When a Ga atom (bonded to 4 O; to 5 O without the defect; 2.29 Å from the defect) at an O vacancy (charge 0; the missing O was bonded to 1 In and 3 Ga; nearest metals Ga at 1.8 Å, Ga at 2.3 Å, Ga at 2.3 Å, In at 2.4 Å and Ga at 3.6 Å) in amorphous InGaZnO4 is calculated with LAK on r2SCAN geometries (remark: such values missed their lab check; a learned potential made the glass; it may ionize in a larger cell), the C_Q(⁷¹Ga) is 29.8 MHz.